Simulation summary

Formula, Case, Method, Remark, Result
α-cristobalite SiO2 cut along the (101) plane and hydroxylated to 4.9 Q³ Si–OH groups per nm², "etch step (*O)3SiF + PF5(g) → (*O)2SiF2 + *OPF4 (PF5 breaking the Si-O back bond), 1.63 nm² cell", r2SCAN+rVV10, so low a frequency is only rough, lower limit of the transition-state imaginary vibrational frequency 34 cm^-1
H/Si(111) at a coverage of one H on every top-layer Si atom, "etch step (*Si)GeH(OH)2 → *Si(OH) + GeH(OH)(g) (GeH(OH) leaving), 1.15 nm² cell", r2SCAN+rVV10, so low a frequency is only rough, lower limit of the transition-state imaginary vibrational frequency 189 cm^-1
H-covered Si(001)-2×1, "reaction Si2H6(g) + H* → Si2H5* + H2(g) (exchange with a surface group; the molecule's Si atom gives one of its own H atoms to the leaving group, and takes the surface's) at a surface Ge atom next to Ge, 2.36 nm² cell", r2SCAN+rVV10, -, lower limit of the transition-state imaginary frequency 873 cm^-1